DFT results

gas-phase dissociation AlCl(NMe2)⁻ → AlCl⁻ + NMe2; ωB97M-V//ωB97X-D3(BJ) (remark: not checked against measurements); dissociation energy at 0 K: 3.54 eV
the gas-phase dissociation InMe2(OSiMe3)⁻ → InMe(OSiMe3)⁻ + CH3; ωB97M-V//ωB97X-D3(BJ) (remark: not checked against measurements); dissociation energy at 0 K: 1.42 eV
dissociation of gas-phase TiHCl⁺ into TiCl⁺ and H; ωB97M-V//ωB97X-D3(BJ) (remark: not checked against measurements); dissociation energy at 0 K: 1.95 eV
gas-phase dissociation NiCpF⁻ → NiCp + F⁻; ωB97M-V//ωB97X-D3(BJ) (remark: not checked against measurements; the double hybrid and the other functionals disagree); dissociation energy at 0 K: 3.01 eV